| Crystal | Symmetry | Method | Result |
|---|---|---|---|
| Rb2PbInCl5 (rubidium lead indium chloride) | Cmc21 | r2SCAN+rVV10 | band centre from the valence band top (filled shells, In 5s) -2.81 eV; electrons per atom (filled shells, In 5p) 0.9; electrons per atom (filled shells, Cl 3p) 5.6; band centre from the valence band top (filled shells, Cl 3p) -3.20 eV |
| Zn5In2Te8 | I-4m2 | r2SCAN+rVV10 | band centre from the valence band top (filled shells, Te 5s) -11.00 eV; electrons per atom (filled shells, Te 5p) 4.8; band centre from the valence band top (filled shells, Te 5p) -2.36 eV |
| La6Al2SiSe14 | P3 | r2SCAN+rVV10 | band centre from the valence band top (filled shells, Se 4p) -2.13 eV |
| Tl2AgRuCl6 (thallium silver ruthenium chloride) | C2/m | r2SCAN+rVV10 | band centre from the valence band top (filled shells, Ru 4d) -2.35 eV; electrons per atom (filled shells, Cl 3p) 5.4; band centre from the valence band top (filled shells, Cl 3p) -3.50 eV |
| K5InI6 | C2/m | r2SCAN+rVV10 | band centre from the valence band top (filled shells, I 5p) -1.63 eV |
| Bi4Se5S | C2/m | r2SCAN+rVV10 | band centre from the valence band top (filled shells, S 3p) -3.06 eV |
| NaMn2InBr6 | C2/c | r2SCAN+U+rVV10 | band centre from the valence band top (filled shells, Br 4p) -2.68 eV |
| K2Mg2InCl7 | I4/mmm | r2SCAN+rVV10 | band centre from the valence band top (filled shells, Cl 3p) -2.09 eV |